transition-state theory on r2SCAN+rVV10 run on clean ruthenium (0001) surface, reaction TiI4 → TiI3* + I*, A = 1.01 nm², P = 10 Pa (remark: this method missed its lab check on sticking probabilities; a lower path may exist; other bonds change too) finished: log10 of the reverse rate constant in s⁻¹ (250 °C) = 9.4
transition-state theory on r2SCAN+rVV10 run on clean cobalt (0001) surface, reaction Ru(tmm)(CO)3 → C7H5O3Ru* + H* (by C-H scission; Ru(tmm)(CO)3 = tricarbonyl(trimethylenemethane)ruthenium) at a full inhibitor layer of (dimethylamino)trimethylsilane (bound by SiMe3(NMe2) → SiC5H14N* + ½ H2; 2.0 per nm²), less one molecule per cell,, A = 1.47 nm², P = 10 Pa (remark: not checked against measurements; an unconfirmed saddle; no path to this product was searched; with estimated vibrations) finished: log10 of the reverse rate constant in s⁻¹ (250 °C) = 8.7
transition-state theory on r2SCAN+rVV10 run on TiN(100) (clean surface), reaction Ru(dmbd)(CO)3 → Ru(dmbd)(CO)2* + CO* (Ru(dmbd)(CO)3 = tricarbonyl(2,3-dimethylbutadiene)ruthenium) at a full inhibitor layer of butanal (bound by butanal → C4H7O* + ½ H2; 5.6 per nm²), less one molecule per cell,, A = 1.78 nm², P = 10 Pa (remark: not checked against measurements; a higher saddle may lie on the way; a spectator ligand has slipped on or left its metal; a structure isn't fully relaxed; from a constrained structure, not a true saddle; with estimated vibrations) finished: log10 of the reverse rate constant in s⁻¹ (250 °C) = 11.2
transition-state theory on rev-vdW-DF2//r2SCAN+rVV10 run on amorphous SiO₂ with 4.1 OH/nm², reaction Ru(chd)(CO)3 → Ru(chd)(CO)2* + CO (Ru(chd)(CO)3 = tricarbonyl(1,3-cyclohexadiene)ruthenium) at a full inhibitor layer of (dimethylamino)trimethylsilane (bound by SiMe3(NMe2) + H* → SiC3H9* + C2H7N; 2.8 per nm²), less one molecule per cell,, A = 1.45 nm², P = 10 Pa (remark: not checked against measurements; a product has no bond to the surface, and might desorb; one patch of a glass that a learned potential made; the slab has a lower form; with estimated vibrations) finished: log10 of the reverse rate constant in s⁻¹ (250 °C) = 11.4, Arrhenius activation energy of desorption of the gaseous product (250 °C) = 0.14 eV, log10 of the rate constant of desorption of the gaseous product in s⁻¹ (250 °C) = 12.1
transition-state theory on ωB97M-V//r2SCAN+rVV10 run on amorphous Al₂O₃ with 7.2 OH/nm², reaction O-H* + GaMe3 → O-GaMe2* + CH4 (GaMe3 = trimethylgallium), A = 1.11 nm², P = 10 Pa (remark: r2SCAN+rVV10 missed its lab check on sticking probabilities; one patch of a glass that a learned potential made; the slab has a lower form) finished: log10 of the reverse rate constant in s⁻¹ (250 °C) = -5.1, log10 of the reaction probability per collision (250 °C) = 0.0
transition-state theory on rev-vdW-DF2//r2SCAN+rVV10 run on clean copper (111) surface, reaction Hf(NMe2)4 → C8H23HfN4* + H* (by C-H scission; Hf(NMe2)4 = tetrakis(dimethylamido)hafnium) at a full inhibitor layer of thiophene (bound by thiophene → C4H3S* + ½ H2; 4.7 per nm²), A = 1.48 nm², P = 10 Pa (remark: not checked against measurements; a product has no bond to the surface, and might desorb; an unconfirmed saddle; the inhibitors move aside, over an unknown barrier; with estimated vibrations) finished: log10 of the reverse rate constant in s⁻¹ (250 °C) = 7.6
transition-state theory on rev-vdW-DF2//r2SCAN+rVV10 run on amorphous Si3N4 with 4.3 NH2 and 4.3 NH per nm², reaction WF6 → WF5* + F* (opening one of the surface's Si-N bonds), 1.16 nm² cell, gas at 10 Pa (remark: this method missed its lab check on sticking probabilities; a higher saddle may lie on the way; an unconfirmed saddle; its edge-sharing tetrahedra may be unusually reactive; one patch of a glass that a learned potential made; the slab has a lower form; with estimated vibrations) finished: log10 of the reverse rate constant in s⁻¹ (250 °C) = 2.2
transition-state theory on HSE06-D3(BJ)//r2SCAN+rVV10 run on hydroxylated m-ZrO₂(-111) slab carrying 4.5 bridging OH per nm², reaction [C2H5O]* + HfCl4 → Cl* + [C2H5O]HfCl3* at a full inhibitor layer of ethanol (bound by EtOH + OH* → C2H5O* + H2O; 4.5 per nm²), A = 1.33 nm², P = 10 Pa (remark: not checked against measurements; from a constrained structure, not a true saddle; in the adsorbed product the ligand only bridges to the surface; other bonds change too; with estimated vibrations) finished: log10 of the reverse rate constant in s⁻¹ (250 °C) = -8.1
transition-state theory on r2SCAN+rVV10 run on OH-terminated wz-CoO(0001), 5.7 bridge-bonded OH per nm², a model for cobalt's native oxide, reaction HfCl4 → HfCl3* + Cl*, A = 1.40 nm², P = 10 Pa (remark: this method missed its lab check on sticking probabilities) finished: log10 of the reverse rate constant in s⁻¹ (250 °C) = 3.9, log10 of the reaction probability per collision (250 °C) = 0.0
transition-state theory on rev-vdW-DF2//r2SCAN+rVV10 run on clean molybdenum (110) surface, reaction MoCl5 → MoCl4* + Cl* at a full inhibitor layer of 1-hexyne (bound by BuCCH → C6H9* + ½ H2; 5.9 per nm²), less one molecule per cell,, A = 1.54 nm², P = 10 Pa (remark: not checked against measurements; from a constrained structure, not a true saddle; other bonds change too; the inhibitors move aside, over an unknown barrier; the rate leaves out the wait in a deeper state, so may be far too fast; the top may be a constrained point on the way into the layer; with estimated vibrations) finished: log10 of the reverse rate constant in s⁻¹ (400 °C) = 0.6
transition-state theory on r2SCAN+rVV10 run on bare TiSi₂ (C54) (001), reaction HfCl4 → HfCl3* + Cl* at a full inhibitor layer of butanal (bound by butanal → C4H7O* + H*; 3.8 per nm²), less one molecule per cell,, A = 1.57 nm², P = 10 Pa (remark: not checked against measurements; other bonds change too; the inhibitors move aside, over an unknown barrier; the slab has a lower form; with estimated vibrations) finished: log10 of the reverse rate constant in s⁻¹ (250 °C) = 12.3, log10 of the forward rate per site in s⁻¹, ignoring the reverse reaction (250 °C) = 4.1
transition-state theory on optB88-vdW//r2SCAN+rVV10 run on amorphous HfO₂ with 6.7 OH/nm², reaction [C4H4N]* + HfCl4 → Cl* + [C4H4N]HfCl3 at a full inhibitor layer of pyrrole (bound by pyrrole + OH* → C4H4N* + H2O; 3.3 per nm²), A = 1.19 nm², P = 10 Pa (remark: not checked against measurements; from a constrained structure, not a true saddle; in the adsorbed product the ligand only bridges to the surface; one patch of a glass that a learned potential made; other bonds change too; the products lie above the transition state; with estimated vibrations) finished: log10 of the reverse rate constant in s⁻¹ (250 °C) = 8.6
transition-state theory on optB88-vdW//r2SCAN+rVV10 run on clean tungsten (110) surface, reaction HfCp(NMe2)3 → C11H22HfN3* + H* (by C-H scission; HfCp(NMe2)3 = (cyclopentadienyl)tris(dimethylamido)hafnium) at a full inhibitor layer of 1-hexyne (bound by BuCCH → C6H9* + ½ H2; 5.4 per nm²), less one molecule per cell,, A = 1.48 nm², P = 10 Pa (remark: not checked against measurements; a product has no bond to the surface, and might desorb; an unconfirmed saddle; with estimated vibrations) finished: log10 of the reverse rate constant in s⁻¹ (250 °C) = -3.9
transition-state theory on r2SCAN+rVV10 run on amorphous TiO₂ with 4.1 OH/nm², reaction O-H* + MoCl5 → O-MoCl4* + HCl at a full inhibitor layer of bis(dimethylamino)dimethylsilane (bound by SiMe2(NMe2)2 + H* → SiC4H12N* + C2H7N; 2.0 per nm²), A = 1.46 nm², P = 10 Pa (remark: not checked against measurements; one patch of a glass that a learned potential made; with estimated vibrations) finished: log10 of the reverse rate constant in s⁻¹ (400 °C) = 10.5, log10 of the reaction probability per collision (400 °C) = -1.7
transition-state theory on HSE06-D3(BJ)//r2SCAN+rVV10 run on N-MoF₅* on AlN(0001) (surface Al terminated by 75% NH₂ and 25% NH₃), formed by reaction of MoF₆ with N-H* and elimination of HF, reaction MoF5* + H2 → MoHF4* + HF, A = 1.00 nm², P = 10 Pa (remark: not checked against measurements; a lower path may exist; the adsorbed by-product has given its proton to another atom; the polar slab has an unscreened field; the precursor's own reaction is doubtful; the reference surface relaxed to a lower form) finished: log10 of the reverse rate constant in s⁻¹ (250 °C) = 6.2
transition-state theory on r2SCAN+rVV10 run on clean platinum (111) surface, reaction Ru(dmbd)(CO)3 → Ru(dmbd)(CO)2* + CO* (Ru(dmbd)(CO)3 = tricarbonyl(2,3-dimethylbutadiene)ruthenium), A = 1.07 nm², P = 10 Pa (remark: this method missed its lab check on sticking probabilities; its electronic state is in doubt) finished: log10 of the reverse rate constant in s⁻¹ (250 °C) = 0.7, log10 of the reaction probability per collision (250 °C) = 0.0
transition-state theory on rev-vdW-DF2//r2SCAN+rVV10 run on Cu2O(100) with 5.6 bridging OH per nm² (a model of copper's native oxide), reaction C3H9OSi* + H2 → C3H10OSi + H* at a full inhibitor layer of (dimethylamino)trimethylsilane (bound by SiMe3(NMe2) + H* → SiC3H9* + C2H7N; 2.8 per nm²), 1.43 nm² cell, gas at 10 Pa (remark: r2SCAN+rVV10 missed its lab check on layers' densities and losses; a higher saddle may lie on the way) finished: log10 of the reverse rate constant in s⁻¹ (250 °C) = 11.3, log10 of the reaction probability per collision (250 °C) = -10.9